Simulation summary

AlGa₂In₃N₆ (space group P31m, no. 157), (101̄0) facet, 10.1 Å film | r²SCAN (remark: doubtful: it includes the strain energy of another functional's geometry) | surface energy: 1.36 J/m2
zirconium orthogermanate (space group Cmmm, no. 65), (010) facet, 6.7 Å film | r²SCAN | CBM depth below vacuum: 5.38 eV
Al₂Ga₃Sb₅ (space group Imm2, no. 44), (100) facet, 4.3 Å film | PBEsol | CBM depth below vacuum: 3.85 eV
CdLiSn (space group P6₃/mmc, no. 194) | PBE | near-Fermi-level density of states (DOS, window half-width ≈ 0.4 eV): 0.370 states/eV per atom
CrP₂Se₈V (space group C2, no. 5) | rVV10 | near-Fermi-level density of states (DOS, window half-width ≈ 0.4 eV): 0.360 states/eV per atom | spin polarization near EF: 66.05 % | maximum spin magnetic moment on a single atom: 2.698 Bohr magnetons
Cl₄MgZn (space group P2/m, no. 10) | PBE+D3(BJ) | calculated band gap Eg: 4.36 eV
luzonite-type Ga₃InP₄ (space group P4̄3m, no. 215) | PBE | unit-cell parameter a: 5.617 angstrom
aurostibite (gold diantimonide), Cu(Au) center, 1 in 8 | r²SCAN | near-Fermi-level density of states (DOS, window half-width ≈ 0.4 eV): 0.396 states/eV per atom
zinc monoselenide, neutral V(Zn) center, 32-atom cell | LDA (remark: doubtful: the moment doesn't fit the electron count, so bands are partly filled on this k-mesh) | total spin moment ms of the cell: 0.593 Bohr magnetons | maximum spin magnetic moment on a single atom: 0.081 Bohr magnetons
rhombohedral bismuth(III) iodide, atomically thin sheet, 1 layer | MACE-MPA-0+D3(BJ) (machine-learned potential) | energy of cleavage: 0.20 J/m2
Pb₆S₃Se₂Te (space group C2/m, no. 12) | PET-MAD-S 1.6 (machine-learned potential) (remark: without LO-TO splitting) | highest-frequency Γ mode without LO–TO splitting: 188 cm^-1
fcc cobalt metal, (001) facet, 19.3 Å film | PET-OMat-S (machine-learned potential) | surface energy: 2.60 J/m2; vs measured: Co (Fm-3m): mean surface energy = 2.282 J/m² (high temperature, near melting point)